First-principles data

r²SCAN run on AgCo4Ti3 [C2/m] finished: average DOS within approximately ±0.4 eV of the Fermi level = 0.743 states/eV per atom